At the r2SCAN meta-GGA level, GaTi6C (R-3, #148) shows a formation energy per atom of -0.40 eV/atom.
According to r²SCAN+D3(BJ), Sn3SiS4Te4 (P1, #1) (remark: doubtful: two programs disagree under rev-vdW-DF2) has a length of lattice vector a of 7.082 Å and a lattice constant b of 7.546 Å.
At the HISS+SOC level, the (010) surface of Mg2CdHgSe4 (Cm) (6.4 Å film) shows a valence band maximum below the vacuum level of 6.56 eV.
According to DFT (PBEsol), Al_Ge in a sheet of SnGeTe3 (1 in 6) has an electron work function of 4.84 eV.
According to r2SCAN meta-GGA, TiMoPd (P4/nmm) has a N(E) within ~0.4 eV of E_F of 0.639 states/eV per atom.
At the HSE06 hybrid DFT level, a MnBaP2Se8(10-10) slab (P-3, #147) (10.5 Å film) shows a valence band maximum below the vacuum level of 6.16 eV.
At the HSE06 hybrid DFT level, the (001) surface of Ti5In6 (Immm) (13.2 Å film) shows a calculated energy gap of 0.00 eV.
According to DFT (PBEsol), Zn_In (8-fold site) in In4YLa3 (P4/mmm, #123) (1 in 16) has a substitution energy E_sub of 0.56 eV.
According to DFT (PBEsol), P_O (site 2 of 3) in Sc2Ba2O5 (Pbam, #55) (1 in 20) (remark: doubtful) has a calculated largest gap near E_F of 1.160 eV.
According to HSE06 hybrid DFT, a Cu5Ag(0 1 0) slab (Cmmm, #65) (21.9 Å film) (remark: doubtful: it includes the strain energy of another functional's geometry) has a surface energy γ of 1.40 J/m².
According to r2SCAN meta-GGA, In5Zn2Zr2Hf2 (Pm, #6) has a cell volume per atom of 20.6 Å³ per atom.
According to DFT (PBEsol), Ga_Al[0] (site 4 of 4) in Al5Ga2InN8 (Pmm2, #25) (32-atom cell, from the pure elements) has a formation enthalpy of 2.37 eV.
According to HSE06 hybrid DFT, Au6Pd2Cr (C2/m, #12) (remark: not the ground state) has a net magnetic moment μ of 0.50 Bohr magnetons per atom.
At the HISS level, an AlGa2NP2(1 0 0) slab (I-4m2, #119) (7.3 Å film) shows an electron affinity χ of 3.92 eV.
According to r²SCAN+rVV10, a two-dimensional crystal of PtSn2Se6 (P-31m, #162) (2 layers) has an electron affinity χ of 4.74 eV.
According to r²SCAN+D3(BJ), As_Se (next to 1 Cd and 3 Zn) in Zn2Cd3S2Se3 (Cm, #8) (1 in 9) (remark: doubtful: the moment doesn't fit the electron count, so bands are partly filled on this k-mesh) has a calculated largest gap near E_F of 1.047 eV and a calculated energy separation between the highest filled and lowest empty states of 0.000 eV.